Simulation summary

## Ge9Si7 in #8, neutral germanium vacancy (V_Ge) (site 3 of 9), 48-atom supercell, Si-rich conditions
PET-MAD-S 1.6 (machine-learned potential) results
ΔEf: 3.06 eV

## In2Bi2SSeTe4 in Cm
r2SCAN+D3(BJ) results
heat of formation: -0.37 eV/atom

## LaAu2GaSi in #129, (1 0 0)-oriented surface, film thickness 4.3 Å
HISS results
theoretical band gap Eg: 0.00 eV

## germylpotassium in #11, indium on the germanium site (In_Ge), 1-in-6 replacement
r²SCAN results
net spin magnetization integrated over the cell: 1 μB
largest atomic spin magnetic moment: 0.036 μB

## Pb4O2SBr2 in #12, atomically thin sheet, 2 ML
HSE06 results
theoretical band gap Eg: 2.53 eV

## Rh6Al2B in #225, cadmium on the aluminum site (Cd_Al), 1-in-8 replacement
HSE06 results
energy of substitution: 2.28 eV

## Sc3C in #166, (11-20)-oriented surface, film thickness 4.9 Å
r2SCAN+rVV10 results
D(E) averaged from about 0.2 eV below to about 0.2 eV above EF: 1.216 states/eV per atom

## IrCo5 in #189, (10-10)-oriented surface, film thickness 7.5 Å
r²SCAN results
net spin moment: 1.72 μB per atom

## NdSbTe in #129
r²SCAN results
atomic volume: 30.0 Å³ per atom

## La6RhTe2 in #157, hafnium on the lanthanum site (Hf_La) (14-fold site), 1-in-18 replacement
r²SCAN results
D(E) averaged from about 0.4 eV below to about 0.4 eV above EF: 1.007 states/eV per atom

## BaSb2P in #12
PBEsol results
D(E) averaged from about 0.4 eV below to about 0.4 eV above EF: 0.159 states/eV per atom

## VW3CN3 in P3m1, neutral N interstitial, 32-atom cell
PBEsol results
D(E) averaged from about 0.4 eV below to about 0.4 eV above EF: 0.334 states/eV per atom

## Ta2CN in #36, (1 1 0)-oriented surface, film thickness 12.4 Å
r²SCAN results
γ_surf: 2.90 J/m^2

## ruthenium(VI) oxide in #182, (11-20)-oriented surface, film thickness 4.7 Å
HSE06 results
ionization energy: 6.85 eV

## Ti2Pt3Zn2 in #166, (0001)-oriented surface, film thickness 13.2 Å
PBEsol results
γ_surf: 0.99 J/m^2

## Mg6PtGa2 in #189
PET-OMat-S (machine-learned potential) results
lowest optical phonon frequency at Γ (imaginary shown as negative): 64.20 cm^-1